Formula  Space group  Method  Density of electronic states g(E) within roughly 0.2 eV on either side of the Fermi level [states/eV per atom]
orthorhombic Hf₂Zr₂CN  No. 65  r²SCAN+SOC  0.474